[RPBE on rescaled PBEsol geometries] Co in P63/mmc, free-standing 1.78 nm thick (0001) film, 9 atomic layers: largest atomic moment, m_max = 1.76 Bohr magnetons, algebraically smallest magnetic moment on any atom (largest moment defined as positive) = 1.65 Bohr magnetons, net total of the atom-resolved magnetic moments (9-atom cell) = 15.23 Bohr magnetons
[PBEsol on rescaled r2SCAN geometries] Rh in Fm-3m, freestanding (111) thin film (t = 1.1 nm), 5 atomic layers, with 8 O atoms/nm² adsorbed in an ordered layer on the top face (remark: functionals differ widely on its moments): largest atomic moment, m_max = 0.00 Bohr magnetons
[RPBE on rescaled r2SCAN geometries] AsNb in I4_1md, freestanding (001) thin film (t = 1.77 nm), 12 atomic layers, unlike faces with the top one Nb-terminated, with 8.3 H atoms/nm² adsorbed in an ordered layer on the top face (remark: functionals differ widely on its moments): largest atomic moment, m_max = 0.00 Bohr magnetons
[RPBE on rescaled r2SCAN geometries] Ir in Fm-3m, free-standing 0.45 nm diameter [110] nanowire, 3 atoms per repeat (remark: the relaxation wasn't fully converged; functionals differ widely on its moments): largest atomic moment, m_max = 0.42 Bohr magnetons, algebraically smallest magnetic moment on any atom (largest moment defined as positive) = 0.22 Bohr magnetons, net total of the atom-resolved magnetic moments (3-atom cell) = 0.86 Bohr magnetons